Crystal & Symmetry & Functional & Result & observed \\
\hline
wolframite-type manganese(II) tungstate & - & r2SCAN+U+rVV10 & theoretical density 7.31 g/cm³; E$_{hull}$ (compound itself excluded from the hull) -106 meV/atom & density 7.12 g/cm³ (huebnerite, specific gravity) \\
ordered Zr$_{0.5}$Ti$_{1.5}$Ge & I4mm, #107 & r2SCAN meta-GGA & theoretical density 6.06 g/cm³; E$_{hull}$ (compound itself excluded from the hull) 34 meV/atom; cohesive energy 5.30 eV per atom; density of states at the Fermi energy 0.55 per eV per atom & - \\
Sb2Se & P-3m1 & r2SCAN+rVV10 & theoretical density 6.14 g/cm³; E$_{hull}$ (compound itself excluded from the hull) 19 meV/atom; cohesive energy 2.89 eV per atom; density of states at the Fermi energy 0.04 per eV per atom & - \\
CaSn$_2$As$_2$ & R$\bar{3}$m, #166 & r2SCAN+rVV10 & theoretical density 5.47 g/cm³; E$_{hull}$ (compound itself excluded from the hull) -50 meV/atom; cohesive energy 3.68 eV per atom; density of states at the Fermi energy 0.06 per eV per atom & - \\
TiFeAl & Amm2 & r2SCAN meta-GGA & theoretical density 5.05 g/cm³; E$_{hull}$ (compound itself excluded from the hull) 25 meV/atom; cohesive energy 4.65 eV per atom; density of states at the Fermi energy 0.62 per eV per atom & - \\
Hf$_5$Al$_3$N & P6$_3$/mcm, #193 & DFT (PBEsol) & theoretical density 10.54 g/cm³; E$_{hull}$ (compound itself excluded from the hull) 49 meV/atom; density of states at the Fermi energy 0.62 per eV per atom & - \\
YSn$_3$ & Cmcm, #63 & r2SCAN meta-GGA & theoretical density 6.90 g/cm³; E$_{hull}$ (compound itself excluded from the hull) 4 meV/atom; cohesive energy 3.95 eV per atom; density of states at the Fermi energy 0.33 per eV per atom & - \\
Cs$_{16}$IF$_{15}$ & Fm$\bar{3}$m, #225 & r2SCAN meta-GGA & theoretical density 4.99 g/cm³; E$_{hull}$ (compound itself excluded from the hull) 117 meV/atom; cohesive energy 3.45 eV per atom & - \\